* sodium tetraselenophosphate (P-42_1c, tetragonal): DFT-PBEsol (remark: doubtful: it includes the strain energy of another functional's geometry) enthalpy of formation -0.7 eV atom⁻¹
* Ge5STe4 (Cm, monoclinic): PET-OMat-S (machine-learned potential) V/N 27 A^3/atom